| Compound | Case | Method | Remark | Mean energy of the lowest majority-spin Ce f level in the conduction band (above the valence band edge) [eV] | Bottom of the lowest majority-spin Ce f level in the conduction band (above the valence band edge) [eV] | Top of the lowest majority-spin Ce f level in the conduction band (above the valence band edge) [eV] | Filling of the lowest majority-spin Ce f level in the conduction band [%] | Share on Ce of the lowest majority-spin Ce f level in the conduction band [%] |
|---|---|---|---|---|---|---|---|---|
| InGaZnO4 (space group R3m) doped with 3.1×10²¹ cm⁻³ Ce on 25% of the In sites | Ga and Zn on separate crystal planes, periodically arranged neutral dopants, cell fixed to the undoped r2SCAN one, spin-orbit interaction omitted | LAK on r²SCAN geometries | not checked against measurements; dopant states pin the Fermi level, so the carrier count is an estimate | 2.89 | 2.86 | 2.95 | 82 | 97 |